Calculated properties

Calculations on Ag$_2$CuMg (Fmmm, no. 69) with MS0 yield a mean density of states in a window of roughly ±0.4 eV centred on E$_F$ of 0.283 states/eV per atom.

With SevenNet-0 (machine-learned potential), we obtain for Br$_4$Cs$_2$F$_2$Ta (C2/m, no. 12) an E$_{form}$ of -2.03 eV/atom.

Calculations on a neutral Br vacancy (20-fold site) in AgBi3O4Br2 (Amm2) (30-atom cell) with HSE06 hybrid DFT yield a computed width of the largest electronic gap close to E$_F$ of 2.570 eV and a computed E$_{LUMO}$ − E$_{HOMO}$ of 0.000 eV.

Calculations on a 2D form of SeTeZr with SOGGA yield an electron work function of 4.97 eV.

With r2SCAN+SOC, we obtain for Zn replacing Sn (site 1 of 2) in Pt$_{12}$Sn$_3$Ti (P4/mmm, no. 123) (1-in-6 replacement) a mean density of states in a window of roughly ±0.4 eV centred on E$_F$ of 0.394 states/eV per atom.

With DFT (PBEsol), we obtain for zinc blende PoZn(110) (film thickness 6.7 Å) a specific surface energy of 0.28 J m⁻².

With DFT (PBEsol), we obtain for Pd replacing Pt in PtY$_2$ (Pnma, no. 62) (1-in-8 replacement) a mean density of states in a window of roughly ±0.4 eV centred on E$_F$ of 0.935 states/eV per atom.

Calculations on N$_5$Nb$_2$Ta$_2$ (Cm, no. 8) with DFT (PBEsol) yield an E$_{form}$ of -1.29 eV/atom.

With r2SCAN meta-GGA, we obtain for the (110) surface of Ag4TeSe5 (I4/m) (18.5 Å film) a specific surface energy of 0.41 J m⁻².

Calculations on KRuS$_3$ (R$\bar{3}$m, no. 166) with MS2 (remark: doubtful: it includes the strain energy of another functional's geometry) yield an E$_{form}$ of -0.60 eV/atom.

With r2SCAN meta-GGA, we obtain for Ba2ZnSn (P21/m) an E$_{form}$ of -0.54 eV/atom.

With r2SCAN meta-GGA, we obtain for perovskite CrInO$_3$(001) (film thickness 7.7 Å) (remark: not the ground state) a conduction band minimum below the vacuum level of 4.32 eV.

With HSE06 hybrid DFT, we obtain for GeKTe$_3$(001) (P$\bar{1}$, no. 2) (film thickness 19.6 Å) a ⟨d$_{NN}$⟩ of 2.802 Å, a z$_{max}$ − z$_{min}$ of the slab's atomic positions of 17.68 Å and a minimum atomic pair distance r$_{min}$ of 2.533 Å.

Calculations on the (110) surface of Al2SSe2 (Imm2) (10.8 Å film) with HSE06 hybrid DFT yield a specific surface energy of 0.44 J m⁻².

With DFT (PBEsol), we obtain for MoRu$_3$V$_2$ (P4/mmm, no. 123) a mean density of states in a window of roughly ±0.4 eV centred on E$_F$ of 1.098 states/eV per atom.

Calculations on a (101) film of Sc2O (about 12 Å thick, with Lu for the outermost Sc) with HISS+SOC yield a mean density of states in a window of roughly ±0.2 eV centred on E$_F$ of 0.537 states/eV per atom.

With PET-OMat-S (machine-learned potential), we obtain for RhPt2Ga2 (P-3m1) an E$_{form}$ of -0.53 eV/atom.

Calculations on O$_8$TiZr$_3$(100) (Cmmm, no. 65) (film thickness 10.1 Å) with SG4 yield a conduction band minimum below the vacuum level of 4.59 eV.

With r2SCAN meta-GGA, we obtain for Ga replacing Si (site 1 of 4) in HfSi$_4$TiW$_2$ (Pm, no. 6) (1-in-16 replacement) an energy of substitution of 0.76 eV.

Calculations on a neutral Ti vacancy (site 3 of 3) in Ti3TaRu3Co (P4mm) (32-atom cell, from the pure elements) with DFT (PBEsol) yield a ΔE$_f$ of 3.66 eV.

Calculations on Hg replacing Zn in Au$_2$Ba$_3$P$_4$Zn$_2$ (P$\bar{3}$m1, no. 164) (1-in-8 replacement) with DFT (PBEsol) yield a mean density of states in a window of roughly ±0.4 eV centred on E$_F$ of 0.193 states/eV per atom.

Calculations on Zr replacing Hf (12-fold site) in As$_2$GeHf$_6$ (P31m, no. 157) (1-in-18 replacement) with r2SCAN meta-GGA yield a mean density of states in a window of roughly ±0.4 eV centred on E$_F$ of 0.404 states/eV per atom.

Calculations on Ti2VPt (Ama2) with DFT (PBEsol) yield a mean density of states in a window of roughly ±0.4 eV centred on E$_F$ of 0.935 states/eV per atom, a polycrystalline shear modulus in the Voigt-Reuss-Hill approximation of 93.25 GPa, a Hill-averaged Young's modulus of 241.1 GPa, a maximum zone-centre vibrational frequency of the computational cell of 346.8 cm-1, a Ti$_3$Pt–V$_3$Pt mixing energy (Pm$\bar{3}$n endmembers as reference) of -15.31 meV atom⁻¹ and a Poisson's ratio (Voigt–Reuss–Hill average) of 0.293.

Calculations on N$_2$PW$_3$ (R32, no. 155) with DFT (PBEsol) yield a computed E$_{gap}$ of 0.00 eV.

Calculations on PbTe$_2$ (Pa$\bar{3}$, no. 205) with r2SCAN meta-GGA yield a computed min. direct gap of 0.815 eV.

With PBEsol+DMFT, we obtain for Fe$_3$Ge$_2$Zr (P6$_3$/mmc, no. 194) a maximum dynamically screened moment of a d shell in the paramagnetic state of 2.450 Bohr magnetons and a highest instantaneous on-site magnetic moment of the d electrons of 2.685 Bohr magnetons.

With PBEsol+DMFT, we obtain for Co$_8$Ta (I4/mmm, no. 139) a maximum dynamically screened moment of a d shell in the paramagnetic state of 0.581 Bohr magnetons, a highest instantaneous on-site magnetic moment of the d electrons of 1.559 Bohr magnetons and a mass enhancement factor of 1.951.

As measured, Th2N2S (P-3m1) has a = 4.008, c = 6.92 Å (Ce2O2S type, X-ray diffraction). Calculations on Th2N2S (P-3m1) with r2SCAN meta-GGA yield a lattice parameter a of 4.017 Å and a c-axis lattice parameter of 6.953 Å.

Calculations on neutral interstitial B in Ag$_4$AuIn$_7$ (Amm2, no. 38) (cell size N$_{atoms}$ = 24) with r2SCAN meta-GGA yield a mean density of states in a window of roughly ±0.4 eV centred on E$_F$ of 0.331 states/eV per atom.

Experiment gives Sn (α (gray tin), Fd-3m) a band gap of 0.0 eV (zero-gap). With rVV10, we obtain for hcp Sn (P63/mmc) a computed E$_{gap}$ of 0.00 eV.

With DFT (PBEsol), we obtain for a (100) thin film of CoNi$_2$Ta (thickness ~7 Å, Fe replacing the outermost Co atoms) a ⟨d$_{NN}$⟩ of 2.482 Å, a thickness between the outermost atoms of 5.378 Å and a nearest-neighbor distance between a substituted site and the rest of the film of 2.489 Å.

Calculations on Sc3Pt2Ga3 (P-62m) with r2SCAN meta-GGA yield a mean density of states in a window of roughly ±0.2 eV centred on E$_F$ of 0.528 states/eV per atom.